DFT results

At the DFT-r2SCAN level, the (010) surface of Sr3Au4Al2 (C2/m) (6.9 Å film) shows a surface energy of 0.90 J/m2. At the r2SCAN+rVV10+SOC level, the (110) cubic GaAu$_2$Zr surface (Fm-3m) (thickness t = 11.6 Å) (remark: doubtful: it includes the strain energy of another functional's geometry) shows a surface energy of 1.44 J/m2. According to optB88-vdW, the (111) surface of Rh6Al2B (Fm-3m) (13.5 Å film) (remark: doubtful: it includes the strain energy of another functional's geometry) has a surface energy of 2.04 J/m2. At the PET-OMAD-S (machine-learned potential) level, the (10-10) surface of Pt3GeBi5 (P31m) (11.4 Å film) shows a surface energy of 0.69 J/m2. At the DFT (LDA) level, the (100) orthorhombic CdPb$_2$S$_3$ surface (Imm2) (thickness t = 4.2 Å) (remark: doubtful: it includes the strain energy of another functional's geometry) shows a surface energy of 0.41 J/m2. According to vdW-DF-C09, the (100) tetragonal GaZnCuIr surface (I-4m2) (thickness t = 3.8 Å) (remark: doubtful: it includes the strain energy of another functional's geometry) has a surface energy of 1.99 J/m2. At the DFT-HSE06 level, the (100) tetragonal titanium orthosilicate surface (P-42$_1$m) (thickness t = 4.4 Å) shows a surface energy of 0.71 J/m2. According to DFT-HSE06, the (110) tetragonal Al$_3$IrFe$_2$ surface (P4/mmm) (thickness t = 8.2 Å) (remark: doubtful: it includes the strain energy of another functional's geometry) has a surface energy of 1.49 J/m2. According to r2SCAN+rVV10, the (100) monoclinic Sn$_6$Au$_3$Ni$_2$Co surface (C2/m) (thickness t = 6.3 Å) (remark: doubtful: it includes the strain energy of another functional's geometry) has a surface energy of 1.39 J/m2. According to DFT-r2SCAN, the (110) tetragonal CuAgHf$_2$ surface (P4mm) (thickness t = 11.7 Å) has a surface energy of 1.84 J/m2. According to optPBE-vdW, the (010) monoclinic ZrRb$_2$Cl$_4$Br$_2$ surface (C2/m) (thickness t = 14.5 Å) (remark: doubtful: it includes the strain energy of another functional's geometry) has a surface energy of 0.19 J/m2. At the DFT-HSE06 level, the (11-20) surface of La4N2O (R-3m) (9.1 Å film) (remark: doubtful: it includes the strain energy of another functional's geometry) shows a surface energy of 0.86 J/m2. At the DFT-HSE06 level, the (010) orthorhombic InPt$_5$ surface (Cmmm) (thickness t = 11.9 Å) (remark: doubtful: it includes the strain energy of another functional's geometry) shows a surface energy of 1.95 J/m2. At the r2SCAN+rVV10 level, the (110) tetragonal Ni$_3$CoFe surface (I4mm) (thickness t = 3.5 Å) shows a surface energy of 2.75 J/m2. At the PET-MAD-S 1.6 (machine-learned potential) level, the (110) surface of TiNb2Cu (P4mm) (6.9 Å film) shows a surface energy of 2.11 J/m2. At the SevenNet-l3i5 (machine-learned potential) level, the (001) tetragonal In$_2$Hf surface (I4$_1$/amd) (thickness t = 6.7 Å) shows a surface energy of 1.12 J/m2. At the DFT (LDA) level, the (11-20) surface of Ti3Pt2NiGe3 (P3m1) (8.2 Å film) (remark: doubtful: it includes the strain energy of another functional's geometry) shows a surface energy of 2.41 J/m2. At the DFT-HSE06 level, the (100) monoclinic Rb$_5$H$_3$Cl$_2$ surface (C2/m) (thickness t = 12.5 Å) shows a surface energy of 0.25 J/m2. At the r2SCAN+rVV10 level, the (100) surface of CaNi2SiAs (I4mm) (7.9 Å film) (remark: doubtful: it includes the strain energy of another functional's geometry) shows a surface energy of 1.49 J/m2. According to DFT-HSE06, the (0001) trigonal AlFe$_2$ surface (P-3m1) (thickness t = 10.2 Å) (remark: doubtful: it includes the strain energy of another functional's geometry) has a surface energy of 2.62 J/m2. According to rVV10, the (010) surface of Sc3NiZn2 (Cmmm) (13.7 Å film) (remark: doubtful: it includes the strain energy of another functional's geometry) has a surface energy of 1.47 J/m2. According to WC, the (110) cubic MnCr$_2$V surface (F-43m) (thickness t = 10.0 Å) (remark: doubtful: it includes the strain energy of another functional's geometry) has a surface energy of 3.77 J/m2. According to r2SCAN+rVV10, the (010) orthorhombic Rh$_2$Cr surface (Cmcm) (thickness t = 6.8 Å) has a surface energy of 3.36 J/m2. According to DFT-r2SCAN, the (10-10) surface of ZrRh3Ge2 (P63/mmc) (11.0 Å film) has a surface energy of 1.92 J/m2. At the DFT-PBEsol level, the (101) tetragonal NiGe$_4$ surface (P4/nbm) (thickness t = 3.8 Å) shows a surface energy of 0.76 J/m2. At the DFT-r2SCAN level, the (100) monoclinic Ti$_3$Zr$_2$Ge$_4$ surface (P2$_1$/c) (thickness t = 13.0 Å) shows a surface energy of 1.75 J/m2. According to DFT-r2SCAN, the (101) tetragonal Cu$_4$PdY$_5$ surface (P4/mmm) (thickness t = 10.1 Å) has a surface energy of 1.43 J/m2. At the r2SCAN+rVV10 level, the (110) tetragonal zirconium orthogermanate surface (I4$_1$/amd) (thickness t = 4.7 Å) shows a surface energy of 1.48 J/m2. At the DFT-PBEsol level, the (100) surface of Cs2ZnSnTe4 (I-42m) (13.5 Å film) shows a surface energy of 0.18 J/m2. At the DFT-r2SCAN level, the (10-10) rhombohedral ZnAg$_2$La surface (R-3m) (thickness t = 7.9 Å) shows a surface energy of 0.86 J/m2. According to DFT-HSE06, the (100) tetragonal Sn$_2$AgLa$_2$ surface (P4/mbm) (thickness t = 7.6 Å) (remark: doubtful: it includes the strain energy of another functional's geometry) has a surface energy of 0.92 J/m2. At the WC level, the (10-11) trigonal In$_4$Sr$_2$Ba$_3$ surface (P-3m1) (thickness t = 9.2 Å) (remark: doubtful: it includes the strain energy of another functional's geometry) shows a surface energy of 0.73 J/m2.